| Formula | Space group | Theory | Result |
|---|---|---|---|
| FeCH3PO3·H2O | P21 | r2SCAN+rVV10 | nearest neighbours (H–O) 0.97 Å; nearest neighbours (H–C) 1.09 Å; nearest neighbours (P–O) 1.51 Å; nearest neighbours (Fe–O) 2.00 Å |
| KGeSb | R3m | r2SCAN+rVV10 | nearest neighbours (Ge–Sb) 2.72 Å; nearest neighbours (K–Ge) 3.41 Å |
| CsRbSiO2S | C2/m | r2SCAN+rVV10 | nearest neighbours (Si–O) 1.59 Å; nearest neighbours (Si–S) 2.09 Å; nearest neighbours (Rb–O) 2.82 Å; nearest neighbours (Cs–O) 3.08 Å |
| RuIr6Zn | P4/mmm | r²SCAN | nearest neighbours (Ir–Ir) 2.68 Å; nearest neighbours (Ru–Ir) 2.68 Å; nearest neighbours (Ir–Zn) 2.71 Å |